Simulation summary

At the r2SCAN meta-GGA level, tetragonal MnIn2 in #123 shows a density of 6.926 g/cm³, a mean distance to the nearest neighbour of 2.816 Å, a lattice constant a of 4.761 Å, a lattice constant c of 3.011 Å and a mean distance from the In site to its 6 nearest neighbours of 2.881 Å.